DFT results

Pt(Ni) in NiCo₂Fe₃ (space group P3̄m1, No. 164) (1 in 6) was studied in PET-OMat-S (machine-learned potential), where its substitution energy equals -0.25 eV.
Within DFT (PBE), B(Si) in GeSi₂N₄ (space group I4̄2d, No. 122) (1 in 8) (remark: doubtful: it includes the strain energy of another functional's geometry) is found to have a substitution energy of 2.06 eV.
Within PET-MAD-S 1.6+D3(BJ) (machine-learned potential), S(As) (site 1 of 3) in Ga₂PAs (space group Pm, No. 6) (1 in 6) is found to have a substitution energy of -0.27 eV.
Within MS2, Cl substituting for Se (site 2 of 4) in Nb2WMoSe8 (space group Pmm2) (1 in 16) (remark: doubtful: it includes the strain energy of another functional's geometry) is found to have a substitution energy of -1.02 eV.
Cs(Rb) in Mo₃RbTe₃ (space group P6₃/m, No. 176) (1 in 4) was studied in WC (remark: doubtful: it includes the strain energy of another functional's geometry), where its substitution energy equals -0.14 eV.
Within DFT (PBE), C(N) (site 2 of 2) in delta3-MoN (1 in 16) is found to have a substitution energy of 0.82 eV.
Within r2SCAN+D3(BJ), F substituting for O (site 2 of 4) in K3Ta2NbO9 (space group P4/mmm) (1 in 36) is found to have a substitution energy of -0.71 eV.
Ti(Zr) in V₂Zr (space group I4₁/amd, No. 141) (under -1.2% of biaxial strain in the (001) plane, 1 in 8) was studied in PET-OMat-S (machine-learned potential), where its substitution energy equals 0.15 eV.
Hg(Si) in full-Heusler MnCo₂Si (1 in 8) was studied in DFT (PBEsol), where its substitution energy equals 3.00 eV.
Within DFT (PBE), I(Se) in cubic PdSe₂ (1 in 16) is found to have a substitution energy of 0.74 eV.
Si(Al) in BAlN₂ (space group P4̄m2, No. 115) (under -1% of biaxial strain in the (001) plane (on the ordered crystal's own axes), 1 in 8) was studied in DFT (PBEsol), where its substitution energy equals 1.71 eV.
Within PET-OMAD-S (machine-learned potential), Te(Bi) in BiNiLu (space group I4̄m2, No. 119) (under -1% of biaxial strain in the (001) plane, 1 in 8) is found to have a substitution energy of -0.51 eV.
Within DFT (r2SCAN), Sn(Sb) in CdSb-type ZnSb (1 in 16) is found to have a substitution energy of 0.76 eV.
Within DFT (PBEsol), P(Se) in Sn₂S₃Se (space group Ima2, No. 46) (1 in 4) (remark: doubtful) is found to have a substitution energy of 1.89 eV.
As(Ge) in GeSi₃ (space group Amm2, No. 38) (under +0.75% of biaxial strain in the (11-20) plane, 1 in 8) was studied in PET-OMAD-S (machine-learned potential), where its substitution energy equals 0.30 eV.
Cd(Al) in AlGaSb₂ (space group R3m, No. 160) (1 in 7) was studied in DFT (PBE) (remark: doubtful: it includes the strain energy of another functional's geometry), where its substitution energy equals 0.75 eV.
Within SevenNet-l3i5+D3(BJ) (machine-learned potential), Ca(K) in MgKP (space group Cmme, No. 67) (under -4.5% of biaxial strain in the (110) plane (on the ordered crystal's own axes), 1 in 8) is found to have a substitution energy of -0.46 eV.
In(Si) in alpha-Ti₃C₂Si (1 in 8) was studied in DFT (PBE), where its substitution energy equals 0.82 eV.
A vanadium substitutional on titanium in ZrTi₂CN₂ (space group I4/mmm, No. 139) (1 in 10) was studied in SevenNet-0 (machine-learned potential), where its substitution energy equals 1.66 eV.
Zn(Cu) in CuRbTe (space group P4/nmm, No. 129) (under +1% of biaxial strain in the (001) plane, 1 in 8) was studied in SevenNet-0 (machine-learned potential) (remark: doubtful: it relaxed to a cell whose proportions differ from the given one's by over 8%), where its substitution energy equals -0.56 eV.
C(N) in cubic ZrN (1 in 16) was studied in DFT (PBEsol) (remark: doubtful), where its substitution energy equals 1.71 eV.
Within DFT (r2SCAN), Ta substituting for Nb in NbMoS4 (space group P-6m2) (1 in 4) (remark: doubtful: it includes the strain energy of another functional's geometry) is found to have a substitution energy of -0.03 eV.
Within DFT (r2SCAN), Zn(Ga) (2-fold site) in Ga₅Pd (space group I4/mcm, No. 140) (1 in 20) (remark: doubtful) is found to have a substitution energy of -0.02 eV.
Within LAK, N substituting for C (site 8 of 8) in SiC4 (space group R3m) (1 in 32) (remark: doubtful: it includes the strain energy of another functional's geometry) is found to have a substitution energy of -0.36 eV.
Ag(Co) in NiCoSi₄ (space group R3̄m, No. 166) (1 in 4) was studied in PET-OMat-S (machine-learned potential), where its substitution energy equals 3.44 eV.
Te(As) in Al₃InAsPSb₂ (space group Pmm2, No. 25) (1 in 4) was studied in PBE+D3 (remark: doubtful: it includes the strain energy of another functional's geometry), where its substitution energy equals 0.79 eV.
Within DFT-LDA, I substituting for Te in SnPbTe2 (space group R-3m) (1 in 14) (remark: doubtful: it includes the strain energy of another functional's geometry) is found to have a substitution energy of -0.12 eV.
Within AM05, P(Si) (site 1 of 5) in Ge₃Si₅ (space group Pm, No. 6) (1 in 20) (remark: doubtful: it includes the strain energy of another functional's geometry) is found to have a substitution energy of 0.43 eV.
Cd substituting for Ga in GaAl5As6 (space group P3m1) (1 in 4) was studied in DFT (PBEsol), where its substitution energy equals 1.13 eV.
Within DFT-LDA, Te(As) in GaAs (1 in 16) (remark: doubtful: it includes the strain energy of another functional's geometry) is found to have a substitution energy of 1.04 eV.
Cd(Zn) (next to 1 S and 3 Se) in Zn₂SSe (space group P3m1, No. 156) (1 in 18) was studied in BLYP (remark: doubtful: it includes the strain energy of another functional's geometry), where its substitution energy equals 0.32 eV.
Within DFT (PBE), Cl(S) (next to 2 Cd and 2 Hg) in HgCd₂S₃ (space group Cm, No. 8) (1 in 15) is found to have a substitution energy of -0.04 eV.